Simulation summary

RhCo₂Pt₃ (P4/mmm, no. 123)
functional: GGA-PBE
net spin moment: 0.8 Bohr magnetons per atom

Fe₂Co₄PbSi (R3̄m, no. 166)
functional: GGA-PBE
net spin moment: 1.2 Bohr magnetons per atom

InCoO2 (P41212)
functional: PBE+U
net spin moment: 0.0 Bohr magnetons per atom

Co₃Pd (P6̄m2, no. 187)
functional: r²SCAN
net spin moment: 1.5 Bohr magnetons per atom

SnReS4 (Imma)
functional: GGA-PBE
net spin moment: 0.1 Bohr magnetons per atom

Li2MnCoAs2 (P-4m2), -1.2% biaxial strain in the (001) plane
functional: GGA-PBEsol
net spin moment: 0.3 Bohr magnetons per atom

rutile NiF₂
functional: r2SCAN+rVV10
net spin moment: 0.0 Bohr magnetons per atom

FePtPdNi (Pmm2, no. 25), +2.4% (001) biaxial strain
functional: GGA-PBE
net spin moment: 1.1 Bohr magnetons per atom

rhombohedral BiFeO₃ (R3c, no. 161), at 20 gigapascals
functional: r²SCAN
net spin moment: 0.0 Bohr magnetons per atom
experimental value: BiFeO3 (perovskite): saturation moment per atom = 0.01 μB (in a saturating field, 5 K, weak ferromagnetism of canted antiferromagnet, epitaxial film, SQUID magnetometry)

Eu6Zn23Sb (Fm-3m)
functional: PBE+U
net spin moment: 0.0 Bohr magnetons per atom

CaNiSnO4 (Pnma)
functional: PBE+U
net spin moment: 0.3 Bohr magnetons per atom

RbCoSn₃O₈ (Cm, no. 8)
functional: r²SCAN
net spin moment: 0.0 Bohr magnetons per atom